Calculated properties

Calculations on the Y_Si defect in β-silicon nitride (net charge 0, electron spin 1/2, roughly Cs local symmetry) with r2SCAN on HSE06 geometries yield a total spin population on the N atoms of 1.01 electrons, a total spin population on the Si atoms of 0.00 electrons and a total spin population on the Y atoms of -0.01 electrons.